DFT results

Task: estimate the G0W0 with the Bethe-Salpeter equation (from r2SCAN) result for Cs2CaCl4 (space group I4/mmm).
Answer: theoretical optical gap E_opt from G_0W_0 plus the Bethe-Salpeter equation 7.25 eV, lowest direct excitonic transition energy from G₀W₀ and the Bethe–Salpeter equation 7.35 eV and theoretical exciton binding energy Eb accounted for in the optical band gap 1.05 eV

Task: estimate the r2SCAN result for LuCoGa5 (space group P4/mmm, tetragonal).
Answer: atomic volume 16.4 Å3/atom

Task: estimate the r2SCAN+rVV10 result for Tl3GaF6 (space group P2_1/c, monoclinic).
Answer: ΔHf -2.37 eV/atom

Q: What does HSE06 give for LiScS2 (space group P4/mmm, tetragonal)?
A: The theoretical minimum direct band gap is 0.93 eV.

Task: estimate the HSE06 result for BaAgP (space group P6_3/mmc, hexagonal).
Answer: theoretical Eg 0.74 eV

Q: What does r2SCAN give for orthorhombic dicalcium silicide?
A: The magnetic moment per atom is 0.00 Bohr magnetons per atom.

Task: estimate the PBE result for Cs2CuAlCl6 (space group I-42m, tetragonal).
Answer: atomic volume 38.9 Å3/atom

Q: What does r2SCAN+rVV10 give for SrRh2Bi2 (space group I4/mmm, tetragonal)?
A: The calculated density is 9.57 g/cc, the energy relative to the most stable decomposition products is 75 meV/atom and the density of states at the Fermi energy is 0.59 per eV per atom.